Computed values

r2SCAN+rVV10 shifted to the HSE06 gap run on AsP₃ (No. 6) finished: refractive index at long wavelengths = 3.98, electronic permittivity = 15.9, refractive index at 589 nm = 3.74, birefringence at long wavelengths = 1.483, birefringence at 589 nm = 0.633, onset of direct absorption at 1 per μm = 0.51 eV
r2SCAN+rVV10 shifted to the HSE06 gap run on C30H24CdN4O8 (P-1) finished: refractive index at long wavelengths = 1.83, electronic permittivity = 3.33, refractive index at 589 nm = 1.90, birefringence at long wavelengths = 0.496, birefringence at 589 nm = 0.587, Abbe number = 15
r2SCAN shifted to the HSE06 gap run on YAl₂CmO₆ (No. 44) finished: refractive index at long wavelengths = 1.98, electronic permittivity = 3.93, refractive index at 589 nm = 2.01, birefringence at long wavelengths = 0.045, birefringence at 589 nm = 0.047, Abbe number = 53
r2SCAN shifted to the HSE06 gap run on CuRbF₅ (No. 123) finished: refractive index at long wavelengths = 2.08, electronic permittivity = 4.33, refractive index at 589 nm = 2.70, birefringence at long wavelengths = 0.889, birefringence at 589 nm = 2.049, onset of direct absorption at 1 per μm = 2.56 eV
r2SCAN+rVV10 shifted to the HSE06 gap run on C₄H₃N₃O (No. 33) finished: refractive index at long wavelengths = 1.81, electronic permittivity = 3.28, refractive index at 589 nm = 1.86, birefringence at long wavelengths = 0.489, birefringence at 589 nm = 0.561, Abbe number = 20
r2SCAN+rVV10 shifted to the HSE06 gap run on TaOIBrCl (No. 12) finished: refractive index at long wavelengths = 2.32, electronic permittivity = 5.39, refractive index at 589 nm = 2.57, birefringence at long wavelengths = 0.347, birefringence at 589 nm = 0.583, onset of direct absorption at 1 per μm = 2.55 eV
r2SCAN shifted to the HSE06 gap run on BiOF (No. 166) finished: refractive index at long wavelengths = 2.10, electronic permittivity = 4.40, refractive index at 589 nm = 2.15, birefringence at long wavelengths = 0.043, birefringence at 589 nm = 0.051, Abbe number = 27; vs experimental value: BiOF (zavaritskite, P4/nmm): refractive index = 2.213 (at 589 nm)
r2SCAN+U shifted to the HSE06 gap run on CsCrS₂O₈ (No. 147) finished: refractive index at long wavelengths = 1.65, electronic permittivity = 2.71, refractive index at 589 nm = 1.66, birefringence at long wavelengths = 0.001, birefringence at 589 nm = 0.001, Abbe number = 49
r2SCAN+rVV10 shifted to the HSE06 gap run on C₁₀H₇F₂MnO₂ (No. 2) finished: refractive index at long wavelengths = 1.79, electronic permittivity = 3.22, refractive index at 589 nm = 1.83, birefringence at long wavelengths = 0.110, birefringence at 589 nm = 0.119, Abbe number = 30
r2SCAN shifted to the HSE06 gap run on AgYCaSe₂S (No. 63) finished: refractive index at long wavelengths = 2.59, electronic permittivity = 6.70, refractive index at 589 nm = 2.80, birefringence at long wavelengths = 0.057, birefringence at 589 nm = 0.079, onset of direct absorption at 1 per μm = 2.70 eV
r2SCAN+U shifted to the HSE06 gap run on U₂ThRb₃O₉ (No. 156) finished: refractive index at long wavelengths = 1.99, electronic permittivity = 3.95, refractive index at 589 nm = 2.04, birefringence at long wavelengths = 0.002, birefringence at 589 nm = 0.002, Abbe number = 27
r2SCAN shifted to the HSE06 gap run on TcSrTeO₆ (No. 149) finished: refractive index at long wavelengths = 1.97, electronic permittivity = 3.89, refractive index at 589 nm = 2.04, birefringence at long wavelengths = 0.203, birefringence at 589 nm = 0.260, Abbe number = 18